At the PBE0-D3(BJ) on r2SCAN+rVV10 geometries level, one triplet O2 molecule in a-Na₂Si₂O₅ (at one cell's lowest site, centred 2.37 Å from the nearest atom of the undisturbed glass, closest contact O to Na 2.58 Å) (remark: not checked against measurements; a learned potential made the glass; bonds of the glass change; the search can miss sites where the gas takes an electron or reacts) shows a solution energy (from the free gas, negative if bound) of 0.06 eV.
At the r2SCAN level, interstitial Ta in amorphous Ta₄₀W₃₅Si₂₅ (relaxed from the largest voids, mean over sites) (remark: not checked against measurements; a learned potential made the glass; the glass settled further at some sites; an estimate, as the glass settled further at some sites) shows a solution energy (against bulk Ta) of 1.24 eV.